Simulation summary

We ran r²SCAN+rVV10 on the band of the scissor of NH2 bonded to Si (9 modes per cell) on β-Si3N4(0001) functionalized with NH2 at 6.0/nm² and NH at 6.0/nm² (computational cell 1.5 nm² in area) (remark: not checked against measurements) and found that its infrared intensity per cell for polarization perpendicular to the surface is 290 km/mol.